## CuAl$_{2}$AsSe$_{2}$ (space group I-4m2, no. 119)
DFT (r2SCAN) results
remark: signs depend on the cell's orientation
r51 (electronic contribution): -0.16 pm/V
r13 (electronic contribution): -0.17 pm/V

## LaAs2P3 (space group P21/m)
HSE06 + spin-orbit coupling results
undoped Seebeck coefficient at 300 K: -3 μV K⁻¹
undoped Seebeck coefficient at 900 K: -4 μV K⁻¹

## Na3Ho2BiO6 (space group C2/m)
hybrid DFT (HSE06) results
remark: 4f levels left out
theoretical fundamental gap including spin–orbit effects: 3.97 eV
theoretical SOC-corrected minimum direct gap: 4.00 eV

## RbIr(PO$_{4}$)$_{2}$ (space group R-3, no. 148)
DFT (r2SCAN) results
Ir NQCC (absolute value): 278 MHz
highest zero-field quadrupole resonance frequency of the Ir nuclei: 139 MHz